Relaxed structures from a DFT study of one Sr atom on free-standing monolayer 1T-HfSe2 with two Se vacancies, one in each face and as close as they can be

They can include metastable forms and reference structures, such as a clean host or a free molecule. Learned potentials proposed many of the starting structures, and made any amorphous part.

A slab (Hf16Se30Sr), relaxed in r2SCAN+rVV10:
47
Lattice="15.019 0 0 -7.5095 13.0068 0 0 0 17" pbc="T T F"
Se 0.911 2.725 6.285
Se 4.836 2.79 6.394
Se 2.871 5.974 6.435
Se -4.726 12.402 6.354
Se 12.14 2.724 6.479
Se 10.296 5.944 6.525
Se -0.99 5.957 6.466
Se -2.85 9.172 6.494
Se 0.934 9.215 6.528
Se 8.436 9.205 6.542
Se -0.927 12.501 6.475
Se 8.477 2.712 6.586
Se 6.633 5.994 6.563
Se 4.717 9.269 6.609
Se 2.878 12.44 6.612
Hf 2.903 1.665 7.627
Hf -0.944 1.791 7.857
Hf 0.95 4.924 7.933
Hf -0.954 8.105 8.033
Hf -6.413 11.278 8.008
Hf -2.772 11.36 7.992
Hf 10.312 1.632 8.15
Hf 6.602 1.651 8.119
Hf 4.757 4.904 8.063
Hf 12.16 4.898 8.078
Hf 2.773 8.05 8.057
Hf 10.353 8.054 8.103
Hf 0.851 11.371 8.074
Hf 8.469 4.883 8.202
Hf 6.575 8.103 8.162
Hf 4.429 11.215 8.317
Se 12.448 0.523 9.501
Se 4.48 0.568 9.51
Se 2.787 3.678 9.497
Se -0.828 3.689 9.612
Se 0.918 6.975 9.605
Se -0.991 10.288 9.627
Se -4.697 10.381 9.645
Se 6.653 10.47 9.562
Se 8.429 0.533 9.684
Se 6.531 3.776 9.702
Se 10.383 3.774 9.722
Se -2.786 7.04 9.663
Se 4.67 7.029 9.667
Se 8.466 7.067 9.728
Se 2.678 10.209 9.788
Sr 1.176 1.494 10.715

A slab (Hf16Se30Sr), relaxed in r2SCAN+rVV10:
47
Lattice="15.019 0 0 -7.5095 13.0068 0 0 0 17" pbc="T T F"
Se 0.867 2.72 6.294
Se 4.861 2.802 6.347
Se -4.727 12.392 6.315
Se 12.175 2.689 6.52
Se -1.004 5.947 6.474
Se 2.858 5.97 6.45
Se -2.861 9.171 6.482
Se 0.931 9.218 6.5
Se 8.423 9.215 6.528
Se -0.927 12.501 6.481
Se 8.498 2.727 6.586
Se 10.312 5.948 6.568
Se 6.637 6.003 6.566
Se 4.721 9.288 6.605
Se 2.886 12.451 6.615
Hf 2.91 1.677 7.54
Hf -0.938 1.693 7.916
Hf 0.93 4.922 7.932
Hf -0.957 8.118 8.035
Hf 2.77 8.068 8.046
Hf -6.498 11.337 7.959
Hf -2.791 11.353 7.966
Hf 6.613 1.659 8.09
Hf 4.756 4.917 8.05
Hf 12.169 4.899 8.109
Hf 10.336 8.085 8.112
Hf 0.857 11.374 8.064
Hf 10.307 1.625 8.175
Hf 8.464 4.886 8.22
Hf 6.565 8.118 8.165
Hf 4.463 11.247 8.317
Se 4.47 0.585 9.48
Se 2.774 3.649 9.452
Se 12.398 0.53 9.583
Se -0.802 3.648 9.596
Se 0.917 6.975 9.599
Se -1.01 10.306 9.614
Se -4.742 10.443 9.604
Se 6.652 10.46 9.59
Se 8.407 0.525 9.692
Se 6.524 3.779 9.681
Se 10.371 3.784 9.739
Se -2.799 7.049 9.681
Se 4.659 7.026 9.671
Se 8.461 7.082 9.735
Se 2.685 10.219 9.755
Sr 1.572 1.186 10.706

A slab (Hf16Se30Sr), relaxed in r2SCAN+rVV10:
47
Lattice="15.019 0 0 -7.5095 13.0068 0 0 0 17" pbc="T T F"
Se 0.92 2.736 6.36
Se 4.744 2.742 6.447
Se 12.08 2.73 6.411
Se 8.402 9.1 6.41
Se -4.681 12.44 6.359
Se 10.248 5.92 6.471
Se -0.987 5.963 6.467
Se 2.847 5.967 6.464
Se -2.841 9.174 6.469
Se 0.935 9.214 6.514
Se -0.92 12.496 6.463
Se 8.412 2.708 6.57
Se 6.549 5.932 6.569
Se 4.694 9.289 6.63
Se 2.878 12.433 6.63
Hf 2.857 1.652 7.81
Hf -1.016 1.945 7.852
Hf -6.333 11.157 7.85
Hf 0.939 4.937 7.98
Hf 12.125 4.944 8.039
Hf 10.342 8.031 8.038
Hf -0.981 8.109 8.024
Hf -2.764 11.358 7.98
Hf 6.555 1.623 8.138
Hf 10.241 1.661 8.107
Hf 4.68 4.869 8.138
Hf 6.557 8.043 8.106
Hf 2.751 8.052 8.075
Hf 0.837 11.369 8.076
Hf 8.434 4.872 8.182
Hf 4.394 11.213 8.345
Se 12.416 0.565 9.498
Se 2.72 3.658 9.55
Se 6.696 10.478 9.495
Se 4.526 0.53 9.55
Se -0.896 3.757 9.605
Se 0.894 7.002 9.616
Se -1 10.284 9.618
Se -4.701 10.35 9.601
Se 8.43 0.534 9.697
Se 6.534 3.774 9.717
Se 10.346 3.791 9.682
Se -2.812 7.048 9.661
Se 4.676 7.038 9.695
Se 8.454 7.068 9.68
Se 2.668 10.212 9.822
Sr 0.209 0.122 10.641

A slab (Hf16Se30Sr), relaxed in r2SCAN+rVV10:
47
Lattice="15.019 0 0 -7.5095 13.0068 0 0 0 17" pbc="T T F"
Se -4.514 12.451 6.429
Se 8.549 9.008 6.507
Se 4.943 2.835 6.563
Se 6.612 5.977 6.735
Se -2.712 9.093 6.672
Se -0.789 12.493 6.671
Se -0.927 5.843 6.819
Se 10.386 5.811 6.835
Se 2.835 5.936 6.758
Se 0.964 9.215 6.78
Se 0.84 2.571 6.94
Se 8.551 2.678 6.933
Se 4.656 9.391 6.906
Se 2.875 12.489 7.023
Hf 3.094 1.701 7.827
Se 12.439 2.419 7.902
Hf -6.077 11.069 7.904
Hf -2.634 11.328 8.125
Hf -4.565 7.984 8.234
Hf 6.621 8.13 8.201
Hf 1.01 4.811 8.343
Hf 4.746 4.912 8.342
Hf -0.853 8.093 8.306
Hf 2.793 8.051 8.308
Hf 6.614 1.597 8.354
Hf 8.418 4.859 8.414
Hf 0.841 11.359 8.413
Hf -2.724 4.993 8.501
Hf 10.093 1.494 8.739
Hf 4.316 11.272 8.744
Sr -0.156 1.05 9.396
Se 6.842 10.876 9.391
Se 4.559 0.488 9.663
Se -4.582 10.288 9.726
Se 2.901 3.56 9.763
Se 8.439 7.181 9.836
Se 6.519 3.777 9.93
Se 1.004 7.01 9.901
Se 4.799 7.09 9.853
Se -1.011 10.219 9.893
Se -2.797 7.125 9.995
Se 2.624 10.096 10.126
Se 8.187 0.429 10.154
Se 10.093 3.945 10.184
Se -0.671 4.093 10.376
Hf 12.232 2.739 10.521
Se 11.891 0.227 10.571

A slab (Hf16Se30Sr), relaxed in r2SCAN+rVV10:
47
Lattice="15.019 0 0 -7.5095 13.0068 0 0 0 17" pbc="T T F"
Se 1.314 2.97 6.34
Se 11.92 2.78 6.521
Se 4.979 2.799 6.633
Se 3.006 6.076 6.629
Se -0.974 5.978 6.676
Se 6.659 6.026 6.74
Se 8.458 2.682 6.839
Se 10.322 5.941 6.803
Se 0.963 9.236 6.82
Se 8.543 9.088 6.938
Se -2.869 9.25 6.914
Se 4.8 9.308 6.909
Se -0.95 12.427 6.899
Se 2.954 12.382 6.93
Se -5.612 12.677 7.295
Sr 14.223 1.34 7.624
Hf 3.07 1.957 7.991
Hf 1.042 4.916 8.028
Hf 12.232 4.675 8.293
Hf 4.84 4.963 8.303
Hf -0.873 8.011 8.286
Hf 2.805 8.048 8.286
Hf 10.438 1.72 8.404
Hf 8.441 4.859 8.376
Hf 0.966 11.436 8.385
Hf 6.699 1.674 8.453
Hf 10.471 7.829 8.511
Hf 6.593 7.984 8.48
Hf -2.609 11.248 8.572
Hf 8.659 10.779 8.73
Hf 4.464 11.141 8.686
Se 4.519 0.593 9.733
Se -0.622 3.668 9.683
Se 2.857 3.808 9.724
Se 0.992 6.959 9.836
Se 12.362 0.398 9.959
Se 8.513 0.555 9.99
Se 6.537 3.806 9.981
Se -2.655 6.85 9.961
Se 4.656 7.019 9.953
Se 8.468 7.019 10.043
Se -0.84 10.214 10.02
Se 10.15 3.903 10.06
Se 2.672 10.162 10.098
Se 6.564 10.285 10.065
Se -4.47 10.106 10.194
Hf 12.284 2.792 10.66

A slab (Hf16Se30Sr), relaxed in r2SCAN+rVV10:
47
Lattice="15.019 0 0 -7.5095 13.0068 0 0 0 17" pbc="T T F"
Se 1.003 2.889 6.428
Se 12.059 2.919 6.506
Se 4.915 2.884 6.563
Se 8.469 2.757 6.738
Se -1.006 6.131 6.672
Se 2.902 6.095 6.672
Se 10.21 6.106 6.838
Se -2.93 9.3 6.822
Se 0.939 9.252 6.782
Se -0.965 12.512 6.758
Se 6.583 6.087 6.937
Se 2.936 12.361 6.907
Se -4.878 12.467 6.939
Se 4.73 9.27 7.025
Hf 3.009 1.849 7.825
Hf -0.977 2.228 7.9
Se 8.3 9.583 7.906
Hf 0.969 5.079 8.123
Hf 10.341 1.686 8.204
Hf -2.892 5.077 8.237
Hf 6.615 1.673 8.343
Hf -0.943 8.24 8.307
Hf 0.844 11.419 8.31
Hf -2.854 11.495 8.343
Hf 4.678 4.949 8.356
Hf 8.404 4.88 8.419
Hf 2.734 8.074 8.414
Hf -4.564 8.166 8.504
Hf 6.327 8.013 8.743
Hf 4.395 11.127 8.746
Se 12.823 0.508 9.391
Sr -6.694 12.366 9.393
Se 2.689 3.723 9.662
Se -0.903 3.91 9.725
Se 4.518 0.751 9.762
Se 10.425 3.736 9.839
Se 8.525 0.629 9.854
Se 6.516 3.774 9.932
Se 0.82 7.039 9.893
Se -0.952 10.39 9.901
Se -2.752 7.04 9.996
Se 2.53 10.25 10.127
Se 8.449 6.789 10.19
Se 4.45 6.894 10.156
Se -4.314 10.4 10.379
Hf 8.475 9.245 10.525
Se 6.129 10.206 10.572
